formula  space group  system  method  lowest q = 0 optical phonon frequency ν_opt (minus sign if imaginary) [1/cm]
LaCo2Ge2  I4/mmm  -  HSE  135.4
Zr2PdBi3  P-4m2  on the lattice of Zr2PdSb3  PET-MAD-S 1.6 (machine-learned potential)  49.12